amorphous oxide of In and Zn in the atomic ratio 1:1, O atom (bonded to 3 In and 1 Zn at 2.07 to 2.20 Å), quenched sample no. 3, free of defects | HSE06 on r2SCAN geometries (remark: such values missed their lab check; a learned potential made the glass; the sign means little, as η is near 1) | electric quadrupole coupling constant C_Q of the O-17 nucleus 1.36 MHz
freestanding (201)-oriented antipolar Pbca ZrO2 thin film with a thickness of 3 cation layers, indexed with a = 10.1 Å, b = 5.3 Å, c = 5.1 Å, no adsorbates | r2SCAN+rVV10 (remark: not checked against measurements; the film left that phase as it relaxed, and what it became depends on the search) | cation layer 1 effective coordination number (layers numbered from the surface, mean of top and bottom) 4.8 | cation layer 2 effective coordination number (layers numbered from the surface, mean of top and bottom) 6.2
amorphous InGaZnO4 (cooled at 3 K/ps), Zn atom (neighbours O at 1.95, 1.98, 1.98 and 1.99 Å; H at 1.94 Å; nearest metal Ga at 2.95 Å; 1.94 Å from the defect) at interstitial H (charge 0; as H on metal; nearest metals Zn at 1.8 Å, Zn at 1.9 Å, Ga at 2.5 Å, Zn at 2.8 Å and Ga at 3.2 Å) | LAK on r2SCAN geometries (remark: a learned potential made the glass; the structure isn't a minimum in HSE06; the isotropic part lacks core polarization; this form is never the stable one in HSE06) | ⁶⁷Zn isotropic hf coupling -27.2 MHz | smallest-magnitude principal component of the zinc-67 hyperfine interaction -12.9 MHz | intermediate-magnitude ⁶⁷Zn A-tensor principal component -30.2 MHz | largest-magnitude principal value of the ⁶⁷Zn hyperfine tensor -38.4 MHz
neutral Be atom interacting with a neutral I atom in vacuum, lowest electronic state found, relative to the separated-atom limit | scalar-relativistic r2SCAN (remark: not checked against measurements) | interatomic potential at 1.6 Å 1.548 eV | interatomic potential at 1.8 Å -1.623 eV | interatomic potential at 2 Å -2.838 eV
rearranged form of bare β-Si3N4(0001), recoil ejection of N from the surface, kick 50° from the outward normal at a random open azimuth to the N atom, which has 2 N-Si bonds to the surface and is outermost, 1.50 nm² cell at 0 K | RPBE on r2SCAN geometries (remark: not checked against measurements) | E_removal (neutral N to infinite separation, unrelaxed) 7.21 eV
Mo(110) with 3.6 I per nm² on its terrace, etch step *MoI3 + *I → MoI4(g) (the Mo is an adatom, and takes I from the terrace), 1.12 nm² cell | transition-state theory on RPBE//r2SCAN+rVV10 (remark: not checked against measurements; the products lie above the transition state) | log10[k(25 °C)/s⁻¹] for crossing the barrier 10.0 | log10[k(250 °C)/s⁻¹] for crossing the barrier 11.0 | log10[k(600 °C)/s⁻¹] for crossing the barrier 11.6
non-crystalline SiOCN with 11 atom % H (represented by Si40O40N18C10H14), reaction Si-O + H2 → Si-H + H-O of one molecule with one Si-O bond, one bond selected for low ETS, r = 1.67 Å, θ(Si–O–Si) = 158°, nearest neighbors of attacked Si: 3 O and 1 C, of leaving O: 2 Si | r2SCAN on r2SCAN+rVV10 geometries (remark: barely checked against measurements; the glass is a bond-switching model; other bonds change too; probably about 0.2 eV too low, to judge by coupled cluster on molecules; the highest of 2 saddles) | transition-state energy relative to the gas-phase molecule and pristine glass 1.90 eV | ETS − E(lowest state of the molecule beside the bond) 1.93 eV
carbon-doped oxide (SiCOH) with two CH3 for every three Si (amorphous Si27C18O45H54 model), reaction Si-CH3 + HCl → Si-Cl + CH4 of one molecule with one Si-CH3 bond, attack at the Si of one SiO3C1 unit, 1.84 Å bond picked for low saddle-point energy, leaving C attached to 3 H and 1 Si at 109°, 112° and 112° to this bond | PBE0-D3(BJ) on r2SCAN+rVV10 geometries (remark: barely checked against measurements; the glass is a bond-switching model; probably about 0.2 eV too low, to judge by coupled cluster on molecules) | transition-state energy relative to the gas-phase molecule and pristine glass 1.35 eV | ETS − E(lowest state of the molecule beside the bond) 1.70 eV